DFT results

When perovskite SrZrO3 with 1 In_Zr and 1 Ta_Zr substitutions in 8 formula units (minimum-energy configuration among those examined, no residual stress, sp. gr. P-1) is calculated with DD-PBE0 on r2SCAN+rVV10 geometries (remark: not checked against measurements), the calculated bandgap is 5.09 eV.

We ran transition-state theory on RPBE//r2SCAN+rVV10 on the reaction O-H* + O-Y(MeCp)2* → (O)2Y(MeCp)* + MeCpH (later ligand exchange; following O-H* + Y(MeCp)3 → O-Y(MeCp)2* + MeCpH; the grafted Y is bonded to one O and one OH of the surface) on amorphous SiO2 with a surface OH density of 4.1 nm⁻² (cell area 1.45 nm²) (remark: r2SCAN+rVV10 missed its lab check on barriers; one patch of a glass that a learned potential made; the products lie above the transition state; this method's largest rise lies between other states) and found that its common logarithm of the rate constant in s⁻¹ for passing over the barrier from the start of the reaction path at 100 °C is 3.0, its common logarithm of the rate constant in s⁻¹ for passing over the barrier from the start of the reaction path at 200 °C is 4.9, its common logarithm of the rate constant in s⁻¹ for passing over the barrier from the start of the reaction path at 300 °C is 6.2 and its common logarithm of the rate constant in s⁻¹ for passing over the barrier from the start of the reaction path at 400 °C is 7.1.

When the reaction Ru(cymene)(chd)* → Ru(cymene)* + chd* on Ru(10-15) precovered with 11.8 H per nm² (1.69 nm² cell, chd: 1,3-cyclohexadiene, cymene: p-cymene) is calculated with harmonic transition-state theory on RPBE//rev-vdW-DF2 (remark: an adsorbate's ring lies on the surface, and has nearly left its metal; an adsorbed state may be short-lived; it may split as it lands; the barrier may be far too high, as the path may not begin at the reactant's lowest pose; may be too fast, as any rise to the separated fragments isn't counted; the reactant is unbound in this method, so this means little), the log10(kf/s⁻¹) at 200 °C is 11.5, the log10(kf/s⁻¹) at 300 °C is 11.8 and the log10(kf/s⁻¹) at 400 °C is 12.1.

We ran LAK with a full core hole on r2SCAN geometries on an O atom (neighbours Zn at 1.96 Å (which has 4 O), Zn at 1.98 Å (4 O), Zn at 2.01 Å (4 O), In at 2.20 Å (6 O); 2.57 Å from the defect) at an O vacancy (charge 0; the missing O was bonded to 1 Ga and 3 Zn; nearest metals Ga at 1.4 Å, Zn at 1.7 Å, Zn at 2.0 Å, Zn at 2.2 Å and In at 2.9 Å) in amorphous indium gallium zinc oxide with an atomic ratio of In:Ga:Zn = 1:1:2 (remark: such values missed their lab check; a learned potential made the glass) and found that its oxygen K-edge absorption threshold shift ΔE relative to the same atom in the absence of the defect is -0.06 eV and its shift of the intensity-weighted mean energy of the O K-edge absorption vs. the same atom with the defect absent is 0.04 eV.

When the reaction N2H4* → NH2NH* + H* on Rh(211) precovered with 1.7 (EtCp) per nm² (1.78 nm² cell) is calculated with r2SCAN+rVV10//rev-vdW-DF2 (remark: not checked against measurements; the slab's lower magnetic state isn't used), the reaction energy with each species adsorbed separately is -0.43 eV.

We ran r2SCAN on Mg solute at a Σ7 (111) twist boundary in fcc Cu (1.16 nm² per solute atom) (remark: this method missed its lab check) and found that its segregation energy at the most stable site, relative to a substitutional site in bulk Cu (negative = favorable segregation) is -0.21 eV.

We ran r2SCAN+rVV10 on tetragonal (P42/nmc) Hf0.5Zr0.5O2 co-doped with 6.25 at.% La and 3.12 at.% W (cation basis) (0 GPa, Zr15Hf14La2WO64 quasirandom supercell, single configuration) (remark: not checked against measurements) and found that its smallest of the three pseudocubic lattice parameters is 5.106 Å, its intermediate axis length of the pseudocubic unit cell is 5.129 Å and its longest edge of the pseudocubic cell is 5.203 Å.

When surface reaction SiH3CH3* → CH3* + SiH3* over Si-terminated C54-phase TiSi2(111) pre-covered by 1.7 adsorbed C6H6 per square nanometre (supercell area of 1.82 nm²) is calculated with harmonic transition-state theory on r2SCAN+rVV10//rev-vdW-DF2 (remark: the same calculation in rev-vdW-DF2 missed its lab check on clean surfaces' barriers), the lg(k_rev/s⁻¹) at 300 °C, site-normalised, unit coverages is 5.8 and the log10 of the reactive uptake coefficient at 300 °C, excluding site blocking by the layer is -7.2.

When an unsupported 0.48-nm-thick nanosheet with (110) faces, made of cubic HfN [Fm-3m] (conduction along [1-10] at 300 K, 3 atomic planes thick) is calculated with RPBE on rescaled r2SCAN geometries (remark: not checked against measurements), the Sharvin conductance per unit width with EF shifted by -0.2 eV is 5.99 G₀/nm, the Sharvin conductance per unit width with EF shifted by -0.1 eV is 6.30 G₀/nm, the Sharvin conductance per unit width with EF shifted by +0.1 eV is 6.51 G₀/nm and the Sharvin conductance per unit width with EF shifted by +0.2 eV is 5.75 G₀/nm.

We ran PBEsol on r2SCAN+rVV10 geometries on an unsupported (001) nanosheet comprising 6 cationic layers of t-Hf0.5Zr0.5O2 (P42/nmc) (cations ordered in alternating Hf and Zr planes, 2 H2O added to each face of the 26 Å² surface cell, Miller indices for a 3.6 × 3.6 × 5.2 Å cell) (remark: the same calculation in r2SCAN+rVV10 missed its lab check; the bare film is only metastable; it may have no barrier to the lower form; only metastable) and found that its E_ads per H2O on the clean slab (negative if exothermic) is -1.278 eV.

When an In atom (bonded to 6 O at 2.12 to 2.33 Å) in amorphous indium gallium zinc oxide with an atomic ratio of In:Ga:Zn = 2:1:3 (quenched structure 7, no defects) is calculated with r2SCAN (remark: such values missed their lab check, which had only other elements; a learned potential made the glass), the ¹¹⁵In C_Q is -193 MHz and the asymmetry ηQ of the quadrupole coupling tensor is 0.83.

When the first transition state in the aqueous oxidation of the Si-Si bond of Si(OH)3-SiH2PH2 (a cluster model of phosphorus-doped silicon) by H2O2 (3 further explicit waters, etchant at 1 mol/L, multistep oxidation; at this point: Si-O forms and H transfer) is calculated with ωB97M-V/SMD//B3LYP-D4, the Wiberg bond order between the central Si and the leaving Si is 0.86, the central Si atomic charge (IAO) is 1.52 e, the partial charge on the leaving silicon from intrinsic atomic orbital analysis is 0.27 e and the Si-O WBO (bond being formed) is 0.36.

We ran harmonic transition-state theory on RPBE//rev-vdW-DF2 on the reaction CoCp(CO)2* → Co(cyclo[CCHCHCHCH])(CO)2* + H* on Si-terminated CoSi2(111) precovered with 2.0 (Cp) per nm² (supercell area of 1.49 nm²) (remark: the layer rearranges into a higher form than its reference, and a lower one may exist; the search may have missed a lower arrangement of the layer; may be too fast, as any rise to the separated fragments isn't counted) and found that its log10 of the reactive uptake coefficient at 300 °C, excluding site blocking by the layer is -19.0.

We ran r2SCAN on an In atom (bonded to 5 O; to 6 O without the defect; 2.99 Å from the defect) at interstitial H (charge -1; as a hydroxyl; nearest metals In at 2.5 Å, In at 2.6 Å, In at 2.6 Å, In at 2.7 Å and In at 3.0 Å) in amorphous In2O3 (remark: such values missed their lab check, which had only other elements; a learned potential made the glass; it may ionize in a larger cell; metals trap two of the electrons, and in HSE06 such forms are almost never as stable as charge +1; includes a lasting rearrangement of the glass; the sign means little, as η is near 1) and found that its ¹¹⁵In C_Q is 195 MHz and its asymmetry ηQ of the quadrupole coupling tensor is 0.94.

When the Ti-H pair (Ti on Ir's site and interstitial H) in Ir [Fm-3m] (108-site supercell, 3.37 Å apart, sharing 3 host neighbours, H beside 6 Ir) is calculated with RPBE on rescaled r2SCAN geometries (remark: not checked against measurements), the binding energy (positive for attraction) is 0.051 eV.

When Sr on Hf's site next to interstitial H in HfO2 [Pca21] (charge 0, spin 1/2, about C1 symmetry, nucleus: Hf with 7 O at 2.01 to 2.32 Å, 2.09 Å from the atom with the most spin) is calculated with r2SCAN on HSE06 geometries (remark: this charge is never the stable one; the electron may be partly the host's own), the spin density integrated over the atom's Voronoi cell is -0.010 electrons.

We ran optB86b-vdW on r2SCAN geometries on V on Al's site in ScAl [Pm-3m] (remark: not checked against measurements) and found that its heat of solution of vanadium (references: bulk V and bulk Al) is 0.83 eV.

We ran PBEsol on randomly located carbon interstitial defects (C_i) in cubic CoSi [P2_13] (defect-to-lattice-site ratio 12.0:100, initial spin moments aligned parallel) (remark: the interstitials may not be on their most stable site; the lattice partly rebuilt itself on relaxing; a cell changed shape, which a film might not allow; not fully relaxed) and found that its root-mean-square displacement of atoms from their ideal lattice positions is 0.39 Å, its ε_max, largest principal strain against the volume-matched perfect crystal, in any cell, ±2 pp is 7.0 %, its average interstitial–Si coordination number is 2.7 and its average interstitial–Co coordination number is 3.

When a Cd-on-Ti substitution in cubic TiRu [Pm-3m] is calculated with optB86b-vdW on r2SCAN geometries (remark: not checked against measurements; may not be converged with the cell's size), the heat of solution of cadmium (references: bulk Cd and bulk Ti) is 1.89 eV.

When the etch step (*Si)(*SiH)2Si(OCH3) + H2O(g) → (*Si)(*SiH)Si(OCH3)(OH) + *SiH2 (H2O breaking the Si-Si chain bond) on (110) surface of silicon with every outermost atom terminated by a single hydrogen atom (cell area 1.25 nm²) is calculated with r2SCAN+rVV10, the out-of-plane dipole change per cell at the transition state (relative to the surface before reaction, positive outwards) is 0.00 e Å, the net charge on the reacting O atom at the transition state from Hirshfeld population analysis is -0.23 e, the net charge on the reacting H atom at the transition state from Hirshfeld population analysis is 0.02 e and the outward supercell dipole with surface-bound products minus that of the starting surface is -0.03 e Å.

We ran TASK on r2SCAN+rVV10 geometries on 2H-MoS2:Re (P63/mmc, [Re] = 7.7×10²⁰ cm⁻³, 4.17% of Mo sites) (bulk layered host at its undoped r2SCAN+rVV10 lattice constants, regularly spaced neutral dopants, without spin-orbit effects) (remark: the same calculation in HSE06 missed its lab check; the band edge that is followed isn't the host's outermost in this method) and found that its calculated doped-minus-undoped band gap difference using the host-like band edges is -0.011 eV.

We ran HSE06 at r2SCAN's lattice on the N self-interstitial in AlN (charge +3, Cs symmetry, local vibrational mode: the only one, mainly a stretch of N-N) and found that its harmonic vibrational frequency is 2323 cm⁻¹.

We ran PBEsol on the [010] step on the (100) surface of cubic Ni [Fm-3m] (stepped (301) face without reconstruction, monolayer steps, 5.2 Å terrace width, 8-coordinate Ni atom counting bonds up to 2.94 Å) and found that its displacement Δz from the ideal bulk site along the outward normal of the vicinal surface is -0.08 Å, its average change from bulk in the lengths of bonds to neighboring atoms is -1.6 %, its centre of gravity of the occupied d states referenced to the Fermi energy is -1.76 eV and its local magnetic moment is 0.72 μ_B.

We ran transition-state theory with Eckart tunneling on PBE0-D3(BJ)//ωB97X-D3(BJ) on the gas-phase formation of AlCl3 and HF from AlCl2F and HCl by protonolysis (remark: the same calculation in ωB97M-V missed its lab check on rates; overstated, as the saddle lies below the reactants) and found that its log10 of the high-pressure-limit rate constant (cm³ molecule⁻¹ s⁻¹) at 100 °C is -12.5, its log10 of the high-pressure-limit rate constant (cm³ molecule⁻¹ s⁻¹) at 200 °C is -11.9, its log10 of the high-pressure-limit rate constant (cm³ molecule⁻¹ s⁻¹) at 300 °C is -11.7 and its log10 of the high-pressure-limit rate constant (cm³ molecule⁻¹ s⁻¹) at 400 °C is -11.7.

When AlH3I* → AlH2I* + H* on the Al-terminated D0₂₃ ZrAl3(110) surface is calculated with harmonic transition-state theory on RPBE//rev-vdW-DF2, the log10(kf/s⁻¹) at 200 °C is 12.4, the log10(kf/s⁻¹) at 300 °C is 12.6, the log10(kf/s⁻¹) at 400 °C is 12.7 and the lg(k_rev/s⁻¹) at 300 °C, site-normalised, unit coverages is 10.2.

We ran PBEsol ΔSCF on r2SCAN+rVV10 geometries on a surface Ti atom (bonded to 5 N, and to N of the adsorbate; 0.2 Å above the adsorbate-free surface's top heavy atom) beside the adsorbed product of the step SiH2(NHtBu)2 → SiH2(NHtBu)* + NHtBu* on bare TiN (100) substrate (coverage = 0.86/nm2) (remark: its lab check passed, but had no case like this; the program warned about the relaxation's electronic state; the product may have lower forms) and found that its EB(Ti 2p3/2) − EB(substrate Ti 2p3/2) is 0.43 eV.

When gaseous Dy(C5H5)2Cl in the saturated vapor over solid Dy(C5H5)2Cl (chain structure, space group P212121, 4 formula units per primitive cell) is calculated with r2SCAN-D4//rev-vdW-DF2 (remark: the same calculation in rev-vdW-DF2 missed its lab check on differences between like compounds; melting and decomposition are ignored; this method overstates metal-organics' vapor pressures, on average over tenfold; a very soft mode may overstate the entropy and pressure), the mole fraction at the temperature giving a vapor pressure of 1 Torr is 3.1e-06.

We ran r2SCAN on vacancy-mediated migration of Ti in tetragonal Al3Ru2 [I4/mmm] (Al-site substitutional–vacancy pair, vacancy also on the Al site) (remark: this method missed its lab check; a lower, disordered structure isn't counted; an upper bound) and found that its Q at fixed vacancy concentration is 1.06 eV.

When Mo on C's site in C [Fd-3m] (charge +2, Mo relaxed off the site, no free-carrier scattering, 1e20 defects/cm³) is calculated with r2SCAN + T-matrix and Boltzmann transport (remark: this method missed its lab check on dopants that give free carriers), the mean phonon-defect scattering rate τ⁻¹ at 4 THz from the force-constant perturbation VK alone is 0.47 ns⁻¹, the mean phonon-defect scattering rate τ⁻¹ at 6 THz from the force-constant perturbation VK alone is 2.6 ns⁻¹, the mean phonon-defect scattering rate τ⁻¹ at 8 THz from the force-constant perturbation VK alone is 9.2 ns⁻¹, the mean phonon-defect scattering rate τ⁻¹ at 12 THz from the force-constant perturbation VK alone is 91 ns⁻¹, the mean phonon-defect scattering rate τ⁻¹ at 16 THz from the force-constant perturbation VK alone is 190 ns⁻¹ and the mean phonon-defect scattering rate τ⁻¹ at 24 THz from the force-constant perturbation VK alone is 170 ns⁻¹.

We ran r2SCAN+rVV10 on Ta_6 cluster supported on a MoTe2 monolayer (lowest-energy flat-lying configuration) (remark: the program warned about an electronic state; the flat form isn't level) and found that its shortest Ta-Ta bond length in the cluster is 2.48 Å, its d_min to surface Te is 2.70 Å, its cluster net charge from Bader analysis is 1.69 e, its cluster-projected net spin moment, Hirshfeld scheme is 1.6 μ_B and its cluster adhesion energy referenced to the unrelaxed gas-phase cluster in its supported shape (positive means bound) is 6.66 eV.

When the reaction Ga-O + NH3 → Ga-NH2 + H-O of one molecule with one Ga-O bond in amorphous Ga2O3 (at one 1.88 Å bond picked as typical, with the attacked Ga bonded to 4 O, and the leaving O to 3 Ga at angles of 123° and 136° to the bond) is calculated with r2SCAN+rVV10 (remark: a learned potential made the glass; other bonds change too), the ΔE_ZPE (free gas + empty glass → pre-reactive complex) is 0.17 eV.

When Ag on Ta's site at the ⟨100⟩ edge dislocation in Ta [Im-3m] (Burgers vector ⟨100⟩, line along ⟨011⟩, glide plane (011), one defect per 9.3 Å of line) is calculated with PBEsol, the bulk value of the shortest Ag bond length is 2.88 Å and the Löwdin atomic charge on Ag (bulk) is 0.66 e.